Calculated properties

According to GGA-PBEsol, HgBeS2 (P3m1) has an atomic volume of 19.2 Å³/atom.
At the LAK level, ordered Sn0.625Si0.375 (P3m1, No. 156) (under biaxial strain of +0.75% in the (0001) plane) shows a D(E) averaged from about 0.2 eV below to about 0.2 eV above E_F of 0.106 states/eV per atom.
At the GGA-PBEsol level, VW (Cmmm) (-1% biaxial strain in the (001) plane) shows an a-axis lattice constant of 3.039 Å, a lattice constant b of 4.361 Å, a c lattice constant of 4.304 Å, a mass density of 13.67 g/cc, an average distance from each atom to its closest neighbor of 2.634 Å and a minimum distance from W to its nearest neighbors of 2.634 Å.
At the PET-MAD-S 1.6+D3(BJ) (machine-learned potential) level, Al2Li2Se3Te (C2, No. 5) shows a formation enthalpy of -1.15 eV/atom.